{"formula": "amorphous mixed oxide of indium, gallium and zinc in the atomic proportions 2:3:1", "case": "In atom (bonded to 5 O and 2 H; to 6 O without the defect; 2.10 Å from the defect) at an O vacancy holding two H (charge 0; as two H on metals; the missing O was bonded to 1 In and 2 Ga; nearest metals Ga at 1.8 Å, In at 2.2 Å, Ga at 2.4 Å, Ga at 3.4 Å and Ga at 3.8 Å)", "xc": "r2SCAN", "remark": "such values missed their lab check, which had only other elements; a learned potential made the glass", "quadrupole coupling C_Q of ¹¹⁵In [MHz]": 175, "field-gradient asymmetry η": 0.43}
{"formula": "zircon-type HfSiO4", "case": "point defect Co_i", "xc": "r2SCAN", "remark": "this charge state isn't settled", "distance from the Co atom to its nearest neighbour, O (charge +2) [Å]": 1.94}
{"formula": "TiO2(101) (anatase, clean surface)", "case": "surface Ti atom (bonded to 5 O, and to I of the adsorbate; 0.8 Å below the adsorbate-free surface's top heavy atom; one of 3 alike) beside intact adsorbed HfI4, θ = 0.86 nm⁻²", "xc": "HSE06 ΔSCF on r2SCAN+rVV10 geometries", "remark": "its lab check passed, but had no case like this; less sure, as electrons probably drifted into a level that the hole pulls down; less sure for a transition metal in a compound", "core-level Ti 2p3/2 binding-energy shift (relative to the substrate's own line) [eV]": -0.51}
{"formula": "the aqueous cleavage of the Si-Si bond of SiF3-Si(SiH3)(GeH3)2 (a cluster model of SiGe) by OH⁻", "case": "3 further explicit waters, etchant at 1 mol/L, associative path", "xc": "PBE0-D3(BJ)/SMD//B3LYP-D4", "remark": "this method missed its lab check; in ωB97M-V/SMD it lies below a neighboring minimum, so is no barrier from that side", "Gibbs energy of the third transition state relative to the separated reactants (H transfer, 25 °C) [kJ/mol]": -36.9}
{"formula": "the gas-phase ligand exchange Ir(Me-amd)(CO)2 + Al(CH3)3 → Ir(CH3)(CO)2 + Al(Me-amd)(CH3)2", "case": "Me-amd: N,N'-dimethylacetamidinate", "xc": "ωB97X-D3(BJ)", "transition-state entropy at 298 K and 1 bar (relative to the separated reactants, singlet path, step 1 of 2) [J/(mol K)]": -222.2, "zero-point contribution to the transition-state enthalpy (relative to the separated reactants, singlet path, step 1 of 2) [kJ/mol]": 10.2}
{"formula": "Nb_Ir in IrAl(110) (Al/Ir-terminated, site depth 0.3 Å)", "xc": "RPBE on rescaled rev-vdW-DF2 geometries", "remark": "the same calculation in rev-vdW-DF2 missed its lab check on pure metals", "substitution energy (Nb taken from solid Nb, Ir returned to solid Ir) [eV]": 1.26, "segregation energy (from the like site 4.4 Å deep, negative if this site is favored) [eV]": -1.33}
{"formula": "ZnO", "case": "(V_Zn–Ag_Zn) defect complex, charge +1, spin 1, about C1 symmetry, nucleus: O with 3 Zn at 1.92 to 1.93 Å, 3.45 Å from the atom with the most spin", "xc": "HSE06", "remark": "the ground state is unsure", "isotropic ¹⁷O hyperfine coupling a [MHz]": -6.05, "axial ¹⁷O hyperfine coupling b (A∥ = a + 2b) [MHz]": -3.91, "quadrupole coupling eQVzz/h of ¹⁷O [MHz]": 2.12, "field-gradient asymmetry η": 0.46, "net spin on the atom (in its Voronoi cell) [electrons]": 0.059, "net s spin on the atom (in its PAW sphere) [electrons]": 0.002}
{"formula": "Si44O66 model of amorphous SiOₓ with x = 1.5", "case": "reaction Si-O + H2 → Si-H + H-O of one molecule with one Si-O bond, at one 1.66 Å bond picked for a low transition state, with the attacked Si bonded to 3 O and 1 Si, and the leaving O to 2 Si at an angle of 121° to the bond, with the molecule beside it, before it reacts", "xc": "r2SCAN+rVV10", "remark": "the glass is a bond-switching model", "distance from the attacked Si to the leaving O [Å]": 1.66, "distance from the attacked Si to the molecule's attacking H [Å]": 3.81, "distance from the molecule's attacking H to the transferred H [Å]": 0.75, "distance from the leaving O to the transferred H [Å]": 2.75}
{"formula": "initially clean diamond(100)-(2×1) with symmetric dimers after adsorption of 2.0 Cl atoms per nm²", "case": "A = 1.01 nm² per surface cell", "xc": "r2SCAN+rVV10", "remark": "from a provisional projection; r2SCAN+rVV10's magnetism here may be an artefact", "mean Cl-C ICOHP (added Cl bonded to 1 C) [eV]": -8.59, "mean Cl-C bond order ICOBI (added Cl bonded to 1 C)": 0.98}
{"formula": "otherwise clean AlN(10-10) surface", "case": "reaction H2O(g) + Cl* → OH* + HCl(g) (exchange with a surface group; the molecule's H atom bonds to the surface group's Cl atom, and the rest of the molecule stays on the surface) at a surface Al atom, H bonded to a neighbouring N, A = 1.23 nm² per cell", "xc": "r2SCAN+rVV10", "remark": "not checked against measurements; a barrierless path may exist; the saddle may be that of another motion", "activation barrier (from the adsorbed state) [eV]": 0.28, "transition-state energy (relative to the separated reactants) [eV]": 0.26, "reverse barrier (from the adsorbed products) [eV]": 0.41, "overall barrier (largest rise from any state to a later one, desorption included) [eV]": 0.81}
{"formula": "amorphous In-Ga-Zn oxide (In:Ga:Zn = 10:1:1)", "case": "O atom (bonded to 4 In; 3.37 Å from the defect) (the higher in coupling of 2 such) at an O vacancy (charge +2; the missing O was bonded to 2 In and 1 Zn; nearest metals In at 2.4 Å, Zn at 2.5 Å, In at 2.6 Å, In at 3.3 Å and In at 3.6 Å)", "xc": "r2SCAN", "remark": "such values missed their lab check; a learned potential made the glass; the structure isn't a minimum in HSE06; includes a lasting rearrangement of the glass", "quadrupole coupling C_Q of ¹⁷O [MHz]": 1.95, "field-gradient asymmetry η": 0.30}
{"formula": "SiH3(NMe2) adsorbed on Ge(100)-(2×1), with one SH and one H on each dimer, and every SH on the same side of the row", "case": "associative (non-dissociative) adsorption at 0.78 nm⁻²", "xc": "ωB97M-V//r2SCAN+rVV10", "remark": "not checked against measurements; at best metastable, as a reacted form is lower in r2SCAN+rVV10", "adsorption energy (negative if bound) [eV]": -0.52}
{"formula": "gas-phase addition reaction Rh[MeC(NMe)2](CO)2 + CH4 → RhH[MeC(NMe)2](CH3)(CO)2", "case": "Me-amd: N,N'-dimethylacetamidinate", "xc": "ωB97X-D3(BJ)", "Hirshfeld charge on the Rh in the product [e]": 0.36}
{"formula": "tetragonal Zr2Si", "sg": "#140", "case": "zirconium atoms randomly occupying silicon lattice sites, 19% of Si sites, equivalent to 6.2 per 100 total lattice sites, no thermal vibrations, isotropic average", "xc": "PBEsol + Kubo-Greenwood", "residual resistivity [μΩ cm]": 175, "residual resistivity per defect concentration [μΩ cm per % of sites]": 28}
{"formula": "RuCl4* → RuCl3* + Cl* on H-precovered, Al-terminated RuAl(100) (16.7 H/nm²)", "case": "lateral cell area: 1.07 nm²", "xc": "rev-vdW-DF2", "remark": "this method missed its lab check on clean surfaces' barriers; the layer rearranges into a higher form than its reference, and a lower one may exist", "energy of the transition state less that on the clean surface, both relative to the gas [eV]": -0.05}
{"formula": "gas-phase reaction HfCl3(OPh) → HfCl3 + OPh", "xc": "a collision-limit estimate on CCSD(T)//PBE0-D3(BJ)", "remark": "not checked against measurements", "log10 of an upper bound on the high-pressure rate constant in s⁻¹ (200 °C)": -30.7, "log10 of an upper bound on the high-pressure rate constant in s⁻¹ (300 °C)": -22.0, "log10 of an upper bound on the high-pressure rate constant in s⁻¹ (400 °C)": -15.9}
{"formula": "(100) LiF surface", "case": "reaction Li* + F* + CH3COOH(g) → Li(CH3COO)* + HF(g) at a top Li atom (originally bonded to 5 F), A = 1.18 nm² per surface cell", "xc": "HSE06-D3(BJ)//r2SCAN+rVV10", "remark": "not checked against measurements", "reaction energy of the ligand's uptake [eV]": 0.44}
{"formula": "SiH3CH3* dissociation to CH3* + SiH3* on Si-precovered CoSi(100) (Co/Si termination, 13.7 Si adatoms nm⁻²)", "case": "lateral cell area: 1.17 nm²", "xc": "harmonic transition-state theory on RPBE//rev-vdW-DF2", "remark": "the reactant is unbound in this method, so this means little", "log10 of the forward rate constant in s⁻¹ (200 °C)": -9.8, "log10 of the forward rate constant in s⁻¹ (300 °C)": -6.2, "log10 of the forward rate constant in s⁻¹ (400 °C)": -3.6}
{"formula": "gaseous Ge(dmae)2", "case": "name: bis(2-dimethylaminoethoxo)germanium", "xc": "B2GP-PLYP-D3(BJ)//ωB97X-D3(BJ)", "remark": "not checked against measurements", "vertical ionization energy [eV]": 7.11, "adiabatic ionization energy [eV]": 6.35}
{"formula": "m-HfO2", "case": "(V_O–C_O) defect complex, on O bonded to 4 Hf at 2.20 Å on average and O bonded to 3 Hf at 2.08 Å on average, magnetization 1 μB per cell at charge +1 and 0 μB per cell at charge 0", "xc": "HSE06", "remark": "one charge is never the lowest (negative U); the host also self-traps holes; such energies were too low in their lab check", "vertical emission energy if radiative (hole capture at charge 0) [eV]": 1.30, "vertical photoionization energy (hole release from charge +1) [eV]": 3.37}
{"formula": "the first transition state in the aqueous cleavage of the Si-As bond of SiF3-AsH2 (a cluster model of arsenic-doped silicon) by water", "case": "3 further explicit waters, in pure water, associative path; at this point: Si-O forms", "xc": "B3LYP-D4/C-PCM", "Si-As distance (bond to the leaving group) [Å]": 2.351, "magnitude of the imaginary frequency [cm-1]": 124, "Si-O distance (forming bond) [Å]": 2.286, "angle between the forming bond and the bond to the leaving group [degrees]": 83}
{"formula": "GaN", "case": "(Mn_Ga–Ge_Ga) defect complex, total magnetic moment 4 μB for q = +1 and 5 μB for q = 0", "xc": "HISS + one-dimensional multiphonon theory with HSE06 coupling", "remark": "such values missed their lab check badly, and real capture can be far faster", "direct multiphonon capture cross-section at 300 K (hole capture at charge 0) [cm²]": 3.1e-17}
{"formula": "gaseous SnMe2(CF3)", "case": "name: dimethyl(trifluoromethyl)tin", "xc": "G0W0@ωB97X-D3(BJ)//ωB97X-D3(BJ)", "remark": "not checked against measurements", "binding energy of occupied level 13 (counted from the highest, with levels of like energy grouped) [eV]": 15.3, "binding energy of occupied level 14 (counted from the highest, with levels of like energy grouped) [eV]": 16.2, "binding energy of occupied level 15 (counted from the highest, with levels of like energy grouped) [eV]": 18.8, "binding energy of occupied level 16 (counted from the highest, with levels of like energy grouped) [eV]": 19.3, "binding energy of occupied level 17 (counted from the highest, with levels of like energy grouped) [eV]": 22.5, "binding energy of occupied level 18 (counted from the highest, with levels of like energy grouped) [eV]": 22.6}
{"formula": "amorphous In-Zn-O with In:Zn = 5:1", "case": "O atom (neighbours In at 2.11 Å (which has 5 O), In at 2.23 Å (5 O), In at 2.30 Å (6 O), In at 2.31 Å (6 O); 2.41 Å from the defect) at interstitial H (charge -1; as H on metal; nearest metals In at 1.9 Å, In at 2.0 Å, In at 2.8 Å, Zn at 3.0 Å and In at 3.2 Å)", "xc": "HSE06 ΔSCF on r2SCAN geometries", "remark": "not checked against measurements; a learned potential made the glass; usually not the lowest form at this charge; includes a lasting rearrangement of the glass; without the cell's charged background, about 0.2 eV higher per unit of positive charge", "core-level O 1s binding-energy shift (relative to its element's mean in the defect-free film) [eV]": -0.27}